{"formula": "rhombohedral ZnAlPSe", "sg": "No. 160", "xc": "WC", "remark": "without LO-TO splitting", "highest Γ-point phonon frequency [cm⁻¹]": 445}
{"formula": "monoclinic Cr3AgSe8", "sg": "No. 12", "case": "no spin", "xc": "r2SCAN+rVV10", "remark": "doubtful: it includes the strain energy of another functional's geometry", "energy relative to the FM-initialized state [meV per Cr atom]": 675.6}
{"formula": "triclinic NaSbV4O12", "sg": "No. 2", "xc": "WC", "remark": "doubtful: it includes the strain energy of another functional's geometry", "ΔH_f [eV atom⁻¹]": -2.15}
{"formula": "Lu3NiGa2Mg3", "sg": "P-62m", "xc": "DFT (PBEsol)", "V/N [Å³/atom]": 20.1}